Simulation summary

[DFT (r2SCAN)] GdCuSi2 (space group Cmcm): EFG tensor eigenvalue V_zz for Cu = -1.35 ×10²¹ V/m², asymmetry parameter η of the Cu EFG tensor = 0.25, Cu quadrupolar coupling constant C_Q (absolute value) = 7.16 MHz, position of the highest-frequency peak in the copper NQR spectrum = 3.62 MHz
[r2SCAN+rVV10] SmOI (samarium(III) oxyiodide) (space group P4/nmm, tetragonal): EFG tensor eigenvalue V_zz for O = 0.59 ×10²¹ V/m², asymmetry parameter η of the O EFG tensor = 0.00, O quadrupolar coupling constant C_Q (absolute value) = 0.367 MHz, position of the highest-frequency peak in the oxygen NQR spectrum = 0.110 MHz, EFG tensor eigenvalue V_zz for I = -5.48 ×10²¹ V/m², asymmetry parameter η of the I EFG tensor = 0.00
[r2SCAN+rVV10] Y8GeSb4Se3 (space group R-3m, rhombohedral): EFG tensor eigenvalue V_zz for Ge = -0.83 ×10²¹ V/m², asymmetry parameter η of the Ge EFG tensor = 0.00, Ge quadrupolar coupling constant C_Q (absolute value) = 3.94 MHz, position of the highest-frequency peak in the germanium NQR spectrum = 0.657 MHz, EFG tensor eigenvalue V_zz for Se = 2.94 ×10²¹ V/m², asymmetry parameter η of the Se EFG tensor = 0.74
[DFT (r2SCAN)] Ta2MoAu (space group P4/mmm, tetragonal): EFG tensor eigenvalue V_zz for Ta = 3.28 ×10²¹ V/m², asymmetry parameter η of the Ta EFG tensor = 0.00, Ta quadrupolar coupling constant C_Q (absolute value) = 251 MHz, position of the highest-frequency peak in the tantalum NQR spectrum = 53.9 MHz, EFG tensor eigenvalue V_zz for Mo = 7.00 ×10²¹ V/m², asymmetry parameter η of the Mo EFG tensor = 0.00
[r2SCAN+rVV10] KFeSeS (space group C2): EFG tensor eigenvalue V_zz for Se = -11.5 ×10²¹ V/m², asymmetry parameter η of the Se EFG tensor = 0.53, EFG tensor eigenvalue V_zz for S = -4.62 ×10²¹ V/m², asymmetry parameter η of the S EFG tensor = 0.23, S quadrupolar coupling constant C_Q (absolute value) = 7.75 MHz, position of the highest-frequency peak in the sulfur NQR spectrum = 3.91 MHz
[DFT (r2SCAN)] RuOsTe4 (space group P2/m): EFG tensor eigenvalue V_zz for Ru = -3.76 ×10²¹ V/m², asymmetry parameter η of the Ru EFG tensor = 0.85, Ru quadrupolar coupling constant C_Q (absolute value) = 41.8 MHz, position of the highest-frequency peak in the ruthenium NQR spectrum = 11.3 MHz
[DFT (r2SCAN)] Ti6RuAl (space group C2/m): EFG tensor eigenvalue V_zz for Ru = 3.81 ×10²¹ V/m², asymmetry parameter η of the Ru EFG tensor = 0.81, Ru quadrupolar coupling constant C_Q (absolute value) = 42.3 MHz, position of the highest-frequency peak in the ruthenium NQR spectrum = 11.5 MHz, EFG tensor eigenvalue V_zz for Al = 0.50 ×10²¹ V/m², asymmetry parameter η of the Al EFG tensor = 0.99
[DFT (r2SCAN)] Ca3Ta2O8 (space group C2/c): EFG tensor eigenvalue V_zz for Ta = -17.3 ×10²¹ V/m², asymmetry parameter η of the Ta EFG tensor = 0.74, Ta quadrupolar coupling constant C_Q (absolute value) = 1328 MHz, position of the highest-frequency peak in the tantalum NQR spectrum = 268 MHz
[DFT (r2SCAN)] CuAl (space group P4/mmm, tetragonal): EFG tensor eigenvalue V_zz for Cu = 1.46 ×10²¹ V/m², asymmetry parameter η of the Cu EFG tensor = 0.00, Cu quadrupolar coupling constant C_Q (absolute value) = 7.74 MHz, position of the highest-frequency peak in the copper NQR spectrum = 3.87 MHz, EFG tensor eigenvalue V_zz for Al = 0.37 ×10²¹ V/m², asymmetry parameter η of the Al EFG tensor = 0.00
[r2SCAN+rVV10] NaBa3SbS6 (space group R-3c, rhombohedral): EFG tensor eigenvalue V_zz for S = 14.1 ×10²¹ V/m², asymmetry parameter η of the S EFG tensor = 0.10, S quadrupolar coupling constant C_Q (absolute value) = 23.6 MHz, position of the highest-frequency peak in the sulfur NQR spectrum = 11.8 MHz
[DFT (r2SCAN)] FeCoGe4 (space group Cmmm, orthorhombic): EFG tensor eigenvalue V_zz for Fe = 0.86 ×10²¹ V/m², asymmetry parameter η of the Fe EFG tensor = 0.19, EFG tensor eigenvalue V_zz for Co = 5.38 ×10²¹ V/m², asymmetry parameter η of the Co EFG tensor = 0.09, Co quadrupolar coupling constant C_Q (absolute value) = 54.6 MHz, position of the highest-frequency peak in the cobalt NQR spectrum = 11.7 MHz
[DFT (r2SCAN)] Cs2KRh(CN)6 (space group P21/c, monoclinic): EFG tensor eigenvalue V_zz for Cs = -3.28 ×10²¹ V/m², asymmetry parameter η of the Cs EFG tensor = 0.77, Cs quadrupolar coupling constant C_Q (absolute value) = 0.272 MHz, position of the highest-frequency peak in the cesium NQR spectrum = 0.055 MHz, EFG tensor eigenvalue V_zz for K = -0.47 ×10²¹ V/m², asymmetry parameter η of the K EFG tensor = 0.97
[DFT (r2SCAN)] Eu4Ir (space group I41/amd): EFG tensor eigenvalue V_zz for Eu = -5.82 ×10²¹ V/m², asymmetry parameter η of the Eu EFG tensor = 0.86, Eu quadrupolar coupling constant C_Q (absolute value) = 127 MHz, position of the highest-frequency peak in the europium NQR spectrum = 34.4 MHz
[DFT (r2SCAN)] Ca3MgIn12 (space group P4/mmm, tetragonal): EFG tensor eigenvalue V_zz for Mg = -0.01 ×10²¹ V/m²
[r2SCAN+rVV10] Hg2BrF (space group Cm): EFG tensor eigenvalue V_zz for Br = 22.5 ×10²¹ V/m², asymmetry parameter η of the Br EFG tensor = 0.23, Br quadrupolar coupling constant C_Q (absolute value) = 168 MHz, position of the highest-frequency peak in the bromine NQR spectrum = 84.6 MHz, EFG tensor eigenvalue V_zz for F = 9.38 ×10²¹ V/m², asymmetry parameter η of the F EFG tensor = 0.43
[DFT (r2SCAN)] RuCuZn6 (space group Cmmm, orthorhombic): EFG tensor eigenvalue V_zz for Ru = -3.25 ×10²¹ V/m², asymmetry parameter η of the Ru EFG tensor = 0.17, Ru quadrupolar coupling constant C_Q (absolute value) = 36.2 MHz, position of the highest-frequency peak in the ruthenium NQR spectrum = 10.8 MHz, EFG tensor eigenvalue V_zz for Cu = 2.82 ×10²¹ V/m², asymmetry parameter η of the Cu EFG tensor = 0.34
[DFT (r2SCAN)] Sr2InGa2 (space group C2/m, monoclinic): EFG tensor eigenvalue V_zz for In = 3.25 ×10²¹ V/m², asymmetry parameter η of the In EFG tensor = 0.84, In quadrupolar coupling constant C_Q (absolute value) = 60.8 MHz, position of the highest-frequency peak in the indium NQR spectrum = 9.52 MHz
[DFT (r2SCAN)] HfTiZnC (space group R3m, rhombohedral): EFG tensor eigenvalue V_zz for C = 0.23 ×10²¹ V/m², asymmetry parameter η of the C EFG tensor = 0.00
[DFT (r2SCAN)] Zn2P3Cl (space group C2/c, monoclinic): EFG tensor eigenvalue V_zz for Zn = 6.74 ×10²¹ V/m², asymmetry parameter η of the Zn EFG tensor = 0.91, Zn quadrupolar coupling constant C_Q (absolute value) = 19.9 MHz, position of the highest-frequency peak in the zinc NQR spectrum = 5.34 MHz, EFG tensor eigenvalue V_zz for Cl = -8.46 ×10²¹ V/m², asymmetry parameter η of the Cl EFG tensor = 0.21
[DFT (r2SCAN)] Ca2Rh4AuSb3 (space group P-4m2, tetragonal): EFG tensor eigenvalue V_zz for Ca = 1.20 ×10²¹ V/m², asymmetry parameter η of the Ca EFG tensor = 0.32, Ca quadrupolar coupling constant C_Q (absolute value) = 1.19 MHz, position of the highest-frequency peak in the calcium NQR spectrum = 0.252 MHz
[DFT (r2SCAN)] Fe12CoGe3 (space group Pm-3m, cubic): EFG tensor eigenvalue V_zz for Co = 0.00 ×10²¹ V/m², EFG tensor eigenvalue V_zz for Ge = 0.15 ×10²¹ V/m², asymmetry parameter η of the Ge EFG tensor = 0.00, Ge quadrupolar coupling constant C_Q (absolute value) = 0.704 MHz, position of the highest-frequency peak in the germanium NQR spectrum = 0.117 MHz
[r2SCAN+rVV10] Y4AlTeSe2 (space group P2/m): EFG tensor eigenvalue V_zz for Al = 2.59 ×10²¹ V/m², asymmetry parameter η of the Al EFG tensor = 0.10, Al quadrupolar coupling constant C_Q (absolute value) = 9.19 MHz, position of the highest-frequency peak in the aluminum NQR spectrum = 2.75 MHz, EFG tensor eigenvalue V_zz for Te = 5.58 ×10²¹ V/m², asymmetry parameter η of the Te EFG tensor = 0.00
[DFT (r2SCAN)] Mg2NiIn2 (space group I41/amd): EFG tensor eigenvalue V_zz for Mg = 1.03 ×10²¹ V/m², asymmetry parameter η of the Mg EFG tensor = 0.89, Mg quadrupolar coupling constant C_Q (absolute value) = 4.97 MHz, position of the highest-frequency peak in the magnesium NQR spectrum = 1.34 MHz, EFG tensor eigenvalue V_zz for Ni = 1.19 ×10²¹ V/m², asymmetry parameter η of the Ni EFG tensor = 0.00
[DFT (r2SCAN)] LaYNiPd (space group Amm2): EFG tensor eigenvalue V_zz for Ni = 4.52 ×10²¹ V/m², asymmetry parameter η of the Ni EFG tensor = 0.94, Ni quadrupolar coupling constant C_Q (absolute value) = 17.7 MHz, position of the highest-frequency peak in the nickel NQR spectrum = 10.1 MHz, EFG tensor eigenvalue V_zz for Pd = 8.30 ×10²¹ V/m², asymmetry parameter η of the Pd EFG tensor = 0.51
[r2SCAN+rVV10] La8PTe4S3 (space group R-3m, rhombohedral): EFG tensor eigenvalue V_zz for P = 0.22 ×10²¹ V/m², asymmetry parameter η of the P EFG tensor = 0.00, EFG tensor eigenvalue V_zz for S = 0.25 ×10²¹ V/m², asymmetry parameter η of the S EFG tensor = 0.62, S quadrupolar coupling constant C_Q (absolute value) = 0.419 MHz, position of the highest-frequency peak in the sulfur NQR spectrum = 0.223 MHz
[r2SCAN+rVV10] K2LiGdCl6 (space group Fm-3m, cubic): EFG tensor eigenvalue V_zz for K = 0.00 ×10²¹ V/m², EFG tensor eigenvalue V_zz for Li = 0.00 ×10²¹ V/m², EFG tensor eigenvalue V_zz for Gd = 0.00 ×10²¹ V/m², EFG tensor eigenvalue V_zz for Cl = 2.64 ×10²¹ V/m², asymmetry parameter η of the Cl EFG tensor = 0.00, Cl quadrupolar coupling constant C_Q (absolute value) = 5.22 MHz
[r2SCAN+rVV10] BaGa2Te2S2 (space group Cccm, orthorhombic): EFG tensor eigenvalue V_zz for Ba = -5.51 ×10²¹ V/m², asymmetry parameter η of the Ba EFG tensor = 0.80, Ba quadrupolar coupling constant C_Q (absolute value) = 31.5 MHz, position of the highest-frequency peak in the barium NQR spectrum = 17.4 MHz, EFG tensor eigenvalue V_zz for Ga = -2.51 ×10²¹ V/m², asymmetry parameter η of the Ga EFG tensor = 0.73
[DFT (r2SCAN)] La4Ag3Zn2 (space group P-3m1, trigonal): EFG tensor eigenvalue V_zz for Zn = -0.29 ×10²¹ V/m², asymmetry parameter η of the Zn EFG tensor = 0.00, Zn quadrupolar coupling constant C_Q (absolute value) = 0.847 MHz, position of the highest-frequency peak in the zinc NQR spectrum = 0.254 MHz
[DFT (r2SCAN)] BaNiPdGa (space group R3m, rhombohedral): EFG tensor eigenvalue V_zz for Ga = 11.1 ×10²¹ V/m², asymmetry parameter η of the Ga EFG tensor = 0.00, Ga quadrupolar coupling constant C_Q (absolute value) = 45.8 MHz, position of the highest-frequency peak in the gallium NQR spectrum = 22.9 MHz
[DFT (r2SCAN)] HfZr5Ga3 (space group P63/mcm, hexagonal): EFG tensor eigenvalue V_zz for Hf = 3.17 ×10²¹ V/m², asymmetry parameter η of the Hf EFG tensor = 0.00, Hf quadrupolar coupling constant C_Q (absolute value) = 259 MHz, position of the highest-frequency peak in the hafnium NQR spectrum = 55.4 MHz, EFG tensor eigenvalue V_zz for Ga = 1.59 ×10²¹ V/m², asymmetry parameter η of the Ga EFG tensor = 0.77
[DFT (r2SCAN)] Ba2SrPt (space group Pnna): EFG tensor eigenvalue V_zz for Ba = 4.97 ×10²¹ V/m², asymmetry parameter η of the Ba EFG tensor = 0.31, Ba quadrupolar coupling constant C_Q (absolute value) = 28.3 MHz, position of the highest-frequency peak in the barium NQR spectrum = 14.4 MHz, EFG tensor eigenvalue V_zz for Sr = -5.98 ×10²¹ V/m², asymmetry parameter η of the Sr EFG tensor = 0.21
[DFT (r2SCAN)] Ni2CuB2 (space group P4/mbm): EFG tensor eigenvalue V_zz for Ni = -4.08 ×10²¹ V/m², asymmetry parameter η of the Ni EFG tensor = 0.29, Ni quadrupolar coupling constant C_Q (absolute value) = 16.0 MHz, position of the highest-frequency peak in the nickel NQR spectrum = 8.11 MHz, EFG tensor eigenvalue V_zz for Cu = -0.88 ×10²¹ V/m², asymmetry parameter η of the Cu EFG tensor = 0.00